{"formula": "bare Rh(111)", "case": "As atom (bonded to 3 H, and to Rh of the surface) of intact adsorbed AsH3, coverage 1.01 per nm²", "xc": "RPBE ΔSCF on r²SCAN+rVV10 geometries", "remark": "its lab check passed, but had no case like this; its calibration, in a metal, may not carry over; at best metastable, as a reacted form is lower", "As 3d5/2 BE (vs. E_F, one-point calibration to experiment) [eV]": 42.48}
{"formula": "bare W(110)", "case": "As atom (bonded to 4 W of the surface) of reacted AsH3 (split into As (on W) and 3 × H (on W)), coverage 0.88 per nm²", "xc": "PBEsol ΔSCF on r²SCAN+rVV10 geometries", "remark": "its lab check passed, but had no case like this; its calibration, in a metal, may not carry over; other products may be lower", "As 3d5/2 BE (vs. E_F, one-point calibration to experiment) [eV]": 40.39}
{"formula": "clean Ru(0001)", "case": "As atom (bonded to 3 Ru of the surface) of reacted AsH3 (split into As (on Ru) and 3 × H (on Ru)), surface coverage 0.99 nm⁻²", "xc": "PBEsol ΔSCF on r²SCAN+rVV10 geometries", "remark": "its lab check passed, but had no case like this; its calibration, in a metal, may not carry over; other products may be lower", "As 3d5/2 BE (vs. E_F, one-point calibration to experiment) [eV]": 40.36}
{"formula": "gaseous triethoxyarsine (As(OEt)3)", "case": "As atom (bonded to 3 O), molecule in isolation", "xc": "RPBE ΔSCF on r²SCAN+rVV10 geometries", "remark": "its lab check passed, but lacked some of these elements; its calibration, in a metal, may not carry over", "As 3d5/2 CEBE (vs. vacuum, calibrated to one measured line) [eV]": 49.29}
{"formula": "gaseous triethylarsine (AsEt3)", "case": "As atom (bonded to 3 C), molecule in isolation", "xc": "RPBE ΔSCF on r²SCAN+rVV10 geometries", "remark": "its lab check passed, but lacked some of these elements; its calibration, in a metal, may not carry over", "As 3d5/2 CEBE (vs. vacuum, calibrated to one measured line) [eV]": 47.20}
{"formula": "bare GaAs(110) surface", "case": "surface As atom (bonded to 3 Ga, and to Si of the adsorbate; 0.4 Å below the adsorbate-free surface's top heavy atom) beside reacted SiCl4 (split into Cl3Si (on As) and Cl (on Ga)), surface coverage 0.74 nm⁻²", "xc": "PBEsol ΔSCF on r²SCAN+rVV10 geometries", "remark": "its lab check passed, but had no case like this; its calibration, in a metal, may not carry over; other products may be lower", "As 3d5/2 core-level binding energy (CLBE, from the surface's pre-adsorption vacuum level, aligned to one measured peak) [eV]": 46.35}
{"formula": "bare RuAl(110) surface", "case": "As atom (in AsH; bonded to H, and to 2 Ru and Al of the surface) of reacted AsH3 (split into AsH (on Al and Ru) and 2 × H (on Ru)), surface coverage 1.00 nm⁻²", "xc": "r²SCAN ΔSCF on r²SCAN+rVV10 geometries", "remark": "its lab check passed, but had no case like this; its calibration, in a metal, may not carry over; other products may be lower", "As 3d5/2 BE (vs. E_F, one-point calibration to experiment) [eV]": 40.48}
{"formula": "gaseous arsine (AsH3)", "case": "As atom (bonded to 3 H), molecule in isolation", "xc": "PBEsol ΔSCF on r²SCAN+rVV10 geometries", "remark": "its lab check passed, but lacked some of these elements; its calibration, in a metal, may not carry over", "As 3d5/2 CEBE (vs. vacuum, calibrated to one measured line) [eV]": 48.90}
{"formula": "bare amorphous InGaZnO4", "case": "As atom (bonded to 3 H, and to Zn of the surface) of intact adsorbed AsH3, coverage 0.86 per nm²", "xc": "PBEsol ΔSCF on r²SCAN+rVV10 geometries", "remark": "its lab check passed, but had no case like this; one small patch, and a learned potential made the glass; its calibration, in a metal, may not carry over", "As 3d5/2 core-level binding energy (CLBE, from the surface's pre-adsorption vacuum level, aligned to one measured peak) [eV]": 49.47}
{"formula": "clean C54 TiSi2(001) surface", "case": "As atom (in AsH2; bonded to 2 H, and to Si and Ti of the surface) of reacted AsH3 (split into AsH2 (on Si and Ti) and H (on Si and Ti)), surface coverage 0.64 nm⁻²", "xc": "PBEsol ΔSCF on r²SCAN+rVV10 geometries", "remark": "its lab check passed, but had no case like this; the thin slab distorts; the surface is metastable, as it has a lower form; its calibration, in a metal, may not carry over; other products may be lower", "As 3d5/2 BE (vs. E_F, one-point calibration to experiment) [eV]": 41.80}
{"formula": "clean Si(100)-p(2×2) with buckled dimers", "case": "As atom (in AsH2; bonded to 2 H, and to Si of the surface) of reacted AsH3 (split into AsH2 (on Si) and H (on Si)), surface coverage 0.85 nm⁻²", "xc": "r²SCAN ΔSCF on r²SCAN+rVV10 geometries", "remark": "its lab check passed, but had no case like this; its calibration, in a metal, may not carry over; other products may be lower", "As 3d5/2 core-level binding energy (CLBE, from the surface's pre-adsorption vacuum level, aligned to one measured peak) [eV]": 46.42}
{"formula": "bare In0.5Ga0.5As(110)", "case": "surface As atom (bonded to Ga and 2 In; level with the surface's top heavy atom; one of 3 alike)", "xc": "r²SCAN ΔSCF on r²SCAN+rVV10 geometries", "remark": "its lab check passed, but had no case like this; the alloy is an ordered stand-in; its calibration, in a metal, may not carry over", "As 3d5/2 CEBE (vs. vacuum, calibrated to one measured line) [eV]": 45.30}
{"formula": "clean Cu(111)", "case": "As atom (bonded to 3 H, and to Cu of the surface) of intact adsorbed AsH3, surface coverage 1.14 nm⁻²", "xc": "r²SCAN ΔSCF on r²SCAN+rVV10 geometries", "remark": "its lab check passed, but had no case like this; its calibration, in a metal, may not carry over", "As 3d5/2 BE (vs. E_F, one-point calibration to experiment) [eV]": 42.73}